Calculated properties

Compound  Symmetry  Case  Theory  Remark  Result
Ru(10-15) with adsorbed CO2  -  -  r2SCAN+rVV10//rev-vdW-DF2  the same calculation in rev-vdW-DF2 missed its lab check  energy of adsorption (negative = exothermic) -1.48 eV; formation energy w.r.t. H2O(g) + CH4(g) + H2(g) 0.84 eV
a-TiO2 with chemisorbed Ru(CO)3(tmm·H) (OH: 4.1 nm⁻², bound through O, formed from Ru(tmm)(CO)3 + O-H*)  -  reaction Ru(CO)3(tmm·H)* + H2 → Ru(CO)2(tmm·H)(H2)* + CO, cell footprint 1.46 nm², gas pressure set to 10 Pa  transition-state theory on ωB97M-V//r2SCAN+rVV10  not checked against measurements; a lower path may exist; one patch of a glass that a learned potential made; with estimated vibrations  log10 of the first-order rate constant for reaction of the adsorbed species, in s⁻¹, at 250 °C -2.6
Y/F co-substituted rutile TiO2 (2 Ti-site Y and 2 O-site F per 8 f.u.)  -  most stable of the configurations tested, unstressed P1 structure, axes as in ideal rutile with a ≤ b  PBEsol on r2SCAN+rVV10 geometries  not checked against measurements; the rutile cell is partly reconstructed  mean Born effective charge Z*_aa of O -2.40 e; ⟨Z*_bb⟩ of O -2.54 e; mean Z*_cc(O) -3.06 e; mean Born effective charge Z*_aa of F -1.49 e; ⟨Z*_bb⟩ of F -1.45 e; mean Z*_cc(F) -1.68 e
4H-SiC  P63mc  Al on Si's site next to interstitial O, 4H polytype, charge 0, spin 1/2, on the quasi-cubic site of Si, about Cs symmetry, nucleus: C with 3 Si at 1.86 to 1.88 Å and 1 Al at 1.97 Å, 3.07 Å from the atom with the most spin  r2SCAN on HSE06 geometries  in a test radical the isotropic part was over 25% off the all-electron value  ¹³C Fermi contact term a 34.5 MHz; ¹³C anisotropic hyperfine parameter b (A∥ = a + 2b) 5.59 MHz